First-principles data

Sc2In2AlN5 in R3m by PBEsol -> average electron effective mass 0.40 m₀
ZnBe5O6 in Cm by RPBE -> average electron effective mass 0.56 m₀